- Cu$_{3}$Mg$_{3}$Ca in P6$_{3}$/m, (0001)-oriented surface, 8.4 Å slab: r2SCAN meta-GGA average nearest-neighbour interatomic distance 2.603 Å, distance between the top and bottom atomic planes of the slab 6.788 Å, shortest nearest-neighbor distance 2.411 Å
- MgSn2As2 in R-3m, (11-20) surface, 8.1 Å film: r2SCAN meta-GGA average nearest-neighbour interatomic distance 2.671 Å, distance between the top and bottom atomic planes of the slab 6.266 Å, shortest nearest-neighbor distance 2.640 Å
- MnPbAg$_{2}$Cl$_{6}$ in R-3, (11-20)-oriented surface, 13.3 Å slab: HSE06 hybrid DFT average nearest-neighbour interatomic distance 2.536 Å, distance between the top and bottom atomic planes of the slab 12.90 Å, shortest nearest-neighbor distance 2.366 Å
- V$_{2}$PtSe$_{6}$ in C2/m, ultrathin sheet, thickness of 2 layers: r2SCAN+D3(BJ) average nearest-neighbour interatomic distance 2.474 Å, z$_{max}$ − z$_{min}$ of the atomic positions 9.147 Å, average interlayer spacing 5.859 Å
- TiZr$_{2}$Ge$_{2}$ in P4/mbm, (1 0 1)-oriented surface, 11.6 Å slab: r2SCAN meta-GGA average nearest-neighbour interatomic distance 2.657 Å, distance between the top and bottom atomic planes of the slab 10.80 Å, shortest nearest-neighbor distance 2.529 Å
- InGaSTe in R3m, sheet, 3 layers: r2SCAN+D3(BJ) average nearest-neighbour interatomic distance 2.587 Å, z$_{max}$ − z$_{min}$ of the atomic positions 21.54 Å, average interlayer spacing 8.273 Å
- LaAg5Zn7 in C2, (100) surface, 9.1 Å film: DFT (PBEsol) average nearest-neighbour interatomic distance 2.621 Å, distance between the top and bottom atomic planes of the slab 9.113 Å, shortest nearest-neighbor distance 2.533 Å
- ordered Ga$_{0.2}$Al$_{0.8}$N in I-4, (1 0 0)-oriented surface, 3.5 Å slab: HSE06 hybrid DFT average nearest-neighbour interatomic distance 1.802 Å, distance between the top and bottom atomic planes of the slab 2.367 Å, shortest nearest-neighbor distance 1.726 Å